Calculated properties

rev-vdW-DF2 run on cyclo[C(CH2)CHCHCHCH] adsorbed on Ir(211) (remark: this method missed its lab check on binding energies) finished: G_ads (harmonic), 10 Pa, 200 °C = -2.59 eV, G_ads (harmonic), 10 Pa, 300 °C = -2.30 eV, G_ads (harmonic), 10 Pa, 400 °C = -2.00 eV
r2SCAN+rVV10//rev-vdW-DF2 run on SiH(CH3)3(ads) on Ru(0001) (remark: the same calculation in rev-vdW-DF2 missed its lab check on binding energies) finished: G_ads (harmonic), 10 Pa, 200 °C = 0.53 eV, G_ads (harmonic), 10 Pa, 300 °C = 0.75 eV, G_ads (harmonic), 10 Pa, 400 °C = 0.97 eV
RPBE//rev-vdW-DF2 run on MoO2(ads) on Mo(110) (remark: the same calculation in rev-vdW-DF2 missed its lab check on binding energies; some starts fell apart, so it may be short-lived) finished: G_ads (harmonic), 10 Pa, 200 °C = -3.36 eV, G_ads (harmonic), 10 Pa, 300 °C = -3.06 eV, G_ads (harmonic), 10 Pa, 400 °C = -2.78 eV
r2SCAN+rVV10//rev-vdW-DF2 run on Al(CH3CH(CH2)CH3)2Br/γ-TiAl(110) (Al-terminated) (remark: the same calculation in rev-vdW-DF2 missed its lab check on binding energies; some starts fell apart, so it may be short-lived; the slab's lower magnetic state isn't used) finished: G_ads (harmonic), 10 Pa, 200 °C = -0.19 eV, G_ads (harmonic), 10 Pa, 300 °C = 0.11 eV, G_ads (harmonic), 10 Pa, 400 °C = 0.42 eV
optB88-vdW//rev-vdW-DF2 run on AlF2I on the Al/Ni-terminated (110) surface of NiAl (remark: the same calculation in rev-vdW-DF2 missed its lab check on binding energies; a bond is so stretched that an adsorbate may be little more than its pieces) finished: G_ads (harmonic), 10 Pa, 200 °C = -0.71 eV, G_ads (harmonic), 10 Pa, 300 °C = -0.45 eV, G_ads (harmonic), 10 Pa, 400 °C = -0.19 eV
RPBE//rev-vdW-DF2 run on SiO adsorbed on the (110) facet of tetragonal-phase MoSi2 terminated by molybdenum and silicon (remark: the same calculation in rev-vdW-DF2 missed its lab check on binding energies) finished: G_ads (harmonic), 10 Pa, 200 °C = -0.46 eV, G_ads (harmonic), 10 Pa, 300 °C = -0.21 eV, G_ads (harmonic), 10 Pa, 400 °C = 0.05 eV
r2SCAN+rVV10//rev-vdW-DF2 run on H2O(ads) on Rh(111) (remark: the same calculation in rev-vdW-DF2 missed its lab check on binding energies; the slab's lower magnetic state isn't used) finished: G_ads (harmonic), 10 Pa, 200 °C = 0.40 eV, G_ads (harmonic), 10 Pa, 300 °C = 0.61 eV, G_ads (harmonic), 10 Pa, 400 °C = 0.81 eV
RPBE//rev-vdW-DF2 run on CH2CHCCH* on NiSi(010) (Ni/Si termination, cell with b < a < c) (remark: the same calculation in rev-vdW-DF2 missed its lab check on binding energies) finished: G_ads (harmonic), 10 Pa, 200 °C = -0.76 eV, G_ads (harmonic), 10 Pa, 300 °C = -0.44 eV, G_ads (harmonic), 10 Pa, 400 °C = -0.13 eV
optB88-vdW//rev-vdW-DF2 run on WI4(ads) on W(110) (remark: the same calculation in rev-vdW-DF2 missed its lab check on binding energies; some starts fell apart, so it may be short-lived) finished: G_ads (harmonic), 10 Pa, 200 °C = -5.41 eV, G_ads (harmonic), 10 Pa, 300 °C = -5.11 eV, G_ads (harmonic), 10 Pa, 400 °C = -4.82 eV
optB88-vdW//rev-vdW-DF2 run on N2 on the Al/Rh-terminated (110) surface of RhAl (remark: the same calculation in rev-vdW-DF2 missed its lab check on binding energies) finished: G_ads (harmonic), 10 Pa, 200 °C = 0.57 eV, G_ads (harmonic), 10 Pa, 300 °C = 0.79 eV, G_ads (harmonic), 10 Pa, 400 °C = 1.00 eV